Task: estimate the optB88-vdW//rev-vdW-DF2 result for scission of surface-bound Rh(CH$_2$CHCH$_2$)(CH$_2$CHCH) into surface-bound Rh(CH$_2$CHCH$_2$) and CH$_2$CHCH on Rh(100) (remark: the same calculation in rev-vdW-DF2 missed its lab check).
Answer: energy barrier for the surface reaction from the adsorbed initial state 0.20 eV

Task: estimate the optB88-vdW//rev-vdW-DF2 result for the reaction Ir(acac)(CO)2* → Ir(CH3C(O)CC(CH3)O)(CO)2* + H* on Ir(111) precovered with 5.0 C2H5 per nm² (1.61 nm² cell, acac: acetylacetonate) (remark: the same calculation in rev-vdW-DF2 missed its lab check on clean surfaces' barriers; the barrier may be too low, as DFT didn't follow the whole path; DFT didn't follow the whole path).
Answer: energy barrier for the surface reaction from the adsorbed initial state 2.08 eV and E$_{TS}$ − E(gas-phase reactant) 0.67 eV

Task: estimate the r2SCAN+rVV10//rev-vdW-DF2 result for the reaction Ru(cymene)(tmm)* → Ru(cyclo[C(C(CH3)2)CHCHC(CH3)CHCH])(tmm)* + H* on Ru(0001) precovered with 1.9 tmm per nm² (1.59 nm² cell, cymene: p-cymene, tmm: trimethylenemethane) (remark: the same calculation in rev-vdW-DF2 missed its lab check on clean surfaces' barriers; the barrier may be too high, as the path starts above the reactants' lowest state).
Answer: energy barrier for the surface reaction from the adsorbed initial state 0.71 eV

Q: What does rev-vdW-DF2 give for the surface reaction Si$_3$H$_8$* → SiH$_3$SiHSiH$_3$* + H* on silicon-terminated TaSi$_2$(10$\bar{1}$2) precovered with 7.9 CH$_3$/nm² (supercell area of 1.53 nm²) (remark: this method missed its lab check on clean surfaces' barriers; the surface itself rearranges; the layer rearranges into a lower form than its reference; an adsorbed state may be short-lived; it may split as it lands; the layer has a lower arrangement that the search missed; the saddle has no imaginary mode on a rigid slab; counts from the reactant's rearranged layer; the top may be too high, as its layer is in a higher form than the reactant's; the saddle is mainly another motion than the bond's breaking; further bonds break past the saddle)?
A: The energy barrier for the surface reaction from the adsorbed initial state is 1.60 eV.